Computed values

With r2SCAN+rVV10, we obtain for a C atom (in C5H9N2, which has no bond to the surface; bonded to 3 H and N; one of 2 alike) of reacted 1,3-dimethylimidazol-2-ylidene (turned into C5H9N2 (with H from the slab, with no bond to the surface)) on amorphous SiO2 with 4.1 OH groups/nm² (adsorbed at a surface density of 0.69 × 10¹⁴ per cm²) (remark: one small patch, and a learned potential made the glass; the surface is metastable, as it has a lower form; other products may be lower) a r(C-H) of 1.09 Å, a r(C-N) of 1.46 Å and a perpendicular height above the outermost heavy atom of the adsorbate-free substrate of -1.5 Å.